Calculations on Cl₄CuK₂ (space group #123) (constrained to the K₂PdCl₄ lattice) with HSE06 hybrid DFT yield a net magnetization of 0.14 μ_B/atom.

With r²SCAN+rVV10, we obtain for Mo₂Se₈VW (space group #187) a net magnetization of 0.08 μ_B/atom.

With DFT (PBEsol), we obtain for GdOPZn (space group #166) a net magnetization of 1.75 μ_B/atom.

Calculations on CoFeNi₂ (space group #25) with LAK yield a net magnetization of 1.54 μ_B/atom.